Computed values

* 4H-SiC (P6$_3$mc), Hf$_{C}$, 4H, C(h) site, q = +2, Hf off-site in an interstitial-vacancy-like geometry, no phonon-carrier scattering, n$_{def}$ = 1e20 cm⁻³: r2SCAN + T-matrix and Boltzmann transport (remark: this method missed its lab check on dopants that give free carriers; the defect's scattering is probably a little low) mean inverse phonon lifetime at 2 THz from defect-induced force-constant changes alone 0.46 ns⁻¹, mean inverse phonon lifetime at 3 THz from defect-induced force-constant changes alone 2.7 ns⁻¹, mean inverse phonon lifetime at 4 THz from defect-induced force-constant changes alone 11 ns⁻¹, mean inverse phonon lifetime at 6 THz from defect-induced force-constant changes alone 150 ns⁻¹, mean inverse phonon lifetime at 8 THz from defect-induced force-constant changes alone 250 ns⁻¹, mean inverse phonon lifetime at 12 THz from defect-induced force-constant changes alone 230 ns⁻¹